Computed values

compound & space group & case & theory & remark & top optical phonon [cm-1] & experimental value \\
\hline
NiCu$_{2}$Sn$_{2}$ & P$\bar{6}$m2, hexagonal & +1.2% [1$\bar{1}$00]/[0001] shear strain & PBEsol & without LO-TO splitting & 248 & - \\
zinc-blende CdSe & - & -1.5% [110] uniaxial strain & r²SCAN & without LO-TO splitting & 166 & unstrained CdSe (zincblende, F-43m): zone-centre TO phonon = 169 cm⁻¹ (300 K) \\
InSi2HS & P3m1 & - & rev-vdW-DF2 & without LO-TO splitting & 2098 & - \\
rhombohedral BiAlO3 & R3c & +2.25% shear strain between [1-100] and [11-20] & r²SCAN & without LO-TO splitting & 743 & - \\
Hf3ZrGe4Sb4 & I4mm & - & PBEsol & without LO-TO splitting & 224 & - \\
MgCN$_{2}$ & R$\bar{3}$m, rhombohedral & +3% [0001] uniaxial strain & PBEsol & without LO-TO splitting & 2118 & - \\
Cu3AgCl4 & I-42m & - & LDA & without LO-TO splitting & 265 & - \\
TaW2B6 & R-3m & -1.5% uniaxial strain along [11-20], other dimensions held & PBEsol & without LO-TO splitting & 930 & - \\
Cd$_{2}$ZnSe$_{3}$ & Cmc2$_{1}$, orthorhombic & - & PBEsol & without LO-TO splitting & 218 & - \\
NbMo2C2 & R-3m & - & PET-OMAD-S (machine-learned potential) & without LO-TO splitting & 638 & - \\
As$_{2}$Al$_{2}$N$_{3}$P & Pmm2, orthorhombic & - & PET-OMAD-S (machine-learned potential) & without LO-TO splitting & 670 & - \\
TiSi2-type RuAl$_{2}$ & - & under biaxial strain of -0.5% in the (100) plane & MACE-MPA-0 (machine-learned potential) & without LO-TO splitting & 384 & - \\